First-principles data

Formula  Case  Functional  Shortest bond from adsorbate C to surface Rh [Å]  Longest C-C bond length within the adsorbate [Å]  C-H bond length within the adsorbate [Å]
cyclo[CCHCHCHCH] adsorbed on Rh(111) precovered with 3.0 I per nm²  1.01 nm² of surface per periodic cell  rev-vdW-DF2  2.06  1.48  1.09